Simulation summary

Q: What does r2SCANh give for Mg7HgZn8Si16As32 in I-4?
A: The theoretical band-gap energy (incl. SOC) is 1.85 eV, the ρ_calc is 4.34 g/cm3 and the decomposition energy ΔEd (compound minus competing phases) is 14 meV per atom.

Task: estimate the DFT (LDA) result for Hf4N3 in R3m.
Answer: volume 12.7 Å3/atom

Task: estimate the DD-RSH-CAM result for Ca(OH)2-II.
Answer: theoretical Eg^dir − Eg (DD-RSH-CAM) 0.00 eV

Q: What does DFT-r2SCAN give for Ca7MgPt24O48 in Cmmm?
A: The volume is 11.8 Å3/atom.

Task: estimate the DFT-r2SCAN result for C14 HfAl2 in P63/mmc.
Answer: magnetic moment 0.00 μB/atom

Task: estimate the DFT-PBEsol result for Cr2C in Pnnm.
Answer: rigidity modulus 162 GPa and tensile modulus 412 GPa

Task: estimate the DFT-r2SCAN result for KAu in Pm-3m.
Answer: bulk elastic modulus 18 GPa

Q: What does r2SCAN+D4 give for Cd5OS4 in I-4?
A: The volume is 22.9 Å3/atom.

Q: What does r2SCAN+rVV10 give for Sr2HfS4 in Pbam?
A: The enthalpy of formation is -2.20 eV per atom.

Q: What does a hydrogen-like model (on r2SCAN's band mass) give for carbon on the sulfur site in ordered GeSe0.75S0.25 in Pmn21 (remark: a hydrogen-like estimate)?
A: The acceptor level position above Ev is 0.00 eV and the deepest defect energy level (above the VBM or below the CBM, whichever is closer) is 0.00 eV.

Q: What does DFT-r2SCAN give for the W11Al4 (12-1) surface in P-1?
A: The workfunction is 4.94 eV.

Q: What does DFT-r2SCAN give for AgIn5S8 in F-43m?
A: The ρ_calc is 4.84 g/cm3, the decomposition energy ΔEd (compound minus competing phases) is -13 meV per atom and the cohesive energy Ec is 3.47 eV per atom.
In the lab, AgIn5S8 (spinel, Fd-3m) shows a density of 4.85 g/cm³ (experimental, not X-ray).

Task: estimate the the study of adsorption in HSE06+D4 (starting from r2SCAN's structures) result for the BaSiN2 (010) surface in Cmce.
Answer: oxygen adsorption energy E_ads at the HSE06-D4 level 1.21 eV, sulfur adsorption energy E_ads at the HSE06-D4 level -0.87 eV and difference in adsorption energies ΔE_ads(O) − ΔE_ads(S) from D4-corrected HSE06 2.076 eV

Task: estimate the r2SCAN, against HSE06's band edges result for interstitial Br in FeGeSi30 in P1.
Answer: depth of the donor charge transition level from the CBM 0.35 eV and deepest defect energy level (above the VBM or below the CBM, whichever is closer) 0.35 eV

Q: What does DFT-HSE06 give for sulvanite Cu3NbS4 in P-43m?
A: The theoretical minimum direct energy gap is 3.12 eV.

Q: What does DFT-r2SCAN give for the Nd2Rh4In3 (130) surface in Cmce?
A: The workfunction is 3.80 eV.

Task: estimate the DFT-r2SCAN result for Hf3AlN in Cmcm.
Answer: ρ_calc 11.55 g/cm3, decomposition energy ΔEd (compound minus competing phases) -37 meV per atom, cohesive energy Ec 6.60 eV per atom and DOS at the Fermi level 0.46 per eV per atom
Experimentally, Hf3AlN (phase not stated) has a density of 11.2 g/cm³ (ceramic).

Task: estimate the DFT-r2SCAN result for the PrNiSi2 (100) surface in Cmcm (nonmagnetic calculation).
Answer: workfunction 3.90 eV

Q: What does DFT-r2SCAN give for the SrMg2Sb2 (0001) surface in P-3m1?
A: The surface energy σ is 0.56 J m-2.

Task: estimate the DFT-r2SCAN result for ScAlSi in Cmcm.
Answer: enthalpy of formation -0.61 eV per atom

Task: estimate the derived from a search for surface states (r2SCAN+rVV10) result for Tl2MgSiSe4 in I-42m.
Answer: semi-local surface gap normalised to the bulk value, Eg,surf/Eg,bulk 100 %

Task: estimate the r2SCAN+rVV10 result for GaN.
Answer: CB to CB+1 separation ΔE at the CBM k-point 2.50 eV, minimum VB1–VB2 splitting over states near the VBM 0.00 eV, hole effective mass in the lightest direction 1.40 m0, effective hole mass mh* along the direction of largest mass 1.74 m0, splitting between the spin-up and spin-down valence band maxima 0.00 eV and energy separation to the next band at the valence band maximum 0.00 eV
As measured, it has a hole mass of 0.8 m_e (hexagonal, 300 K).

Task: estimate the DFT-HSE06 result for Cu2GeTeS2 in Imm2.
Answer: hole Fermi surface complexity factor (HSE06) 1.5, HSE06 hole effective mass along the lightest direction 0.21 m0, largest eigenvalue of the HSE06 hole effective mass tensor 2.60 m0, min[E_VB1(k) − E_VB2(k)] for the top two valence bands near the VBM (HSE06) 0.14 eV, assured Nv*K* for holes (HSE06) 1.5 and assured DOS mass md* for holes from HSE06 0.57 m0

Q: What does r2SCAN+rVV10 give for a neutral Bi vacancy in Ra2BiFeS5 in Pnma (Bi-rich)?
A: The E_f is 2.93 eV.

Q: What does DFT-PBEsol give for ZrNbC2 in R-3m?
A: The rigidity modulus is 199 GPa and the tensile modulus is 482 GPa.
Experimentally, Zr0.5Nb0.5C (alloy, Fm-3m) has a Young's modulus of 451 GPa (before irradiation).

Task: estimate the DFT-HSE06 result for Ba8Zr3Sb4O24 in P-3m1 (carriers: electrons) (remark: or more).
Answer: HSE06 conduction-band effective mass in the heavy-mass direction 50 m0

Task: estimate the DFT-r2SCAN result for Pb5Zr2Ti3O15 in Cm.
Answer: volume 13.5 Å3/atom

Q: What does RPBE give for the CuHgTe2 (103) surface in I-42d (remark: relaxed again to a volume 14% larger than its try's)?
A: The DFT-RPBE adsorption energy E_ads of O is 1.91 eV, the CO adsorption energy (RPBE) is -0.32 eV and the difference in adsorption energy (O minus CO) calculated with the RPBE functional is 2.23 eV.

Task: estimate the the study of a defect (r2SCAN, against HSE06's band edges) result for Cl on Te's site in Cd2OTe in I-42d.
Answer: defect formation enthalpy at mid-gap EF under the growth conditions most favourable to the defect -0.88 eV

Task: estimate the r2SCAN+rVV10 result for the Mg2Be17 (11-20) surface in R-3m.
Answer: surface energy σ 1.86 J m-2

Task: estimate the r2SCAN+D4 result for As2Te2S in R-3m.
Answer: bulk elastic modulus 35 GPa

Task: estimate the r2SCAN+rVV10 result for ZnGaSnBi3 in Imm2.
Answer: enthalpy of formation 0.08 eV per atom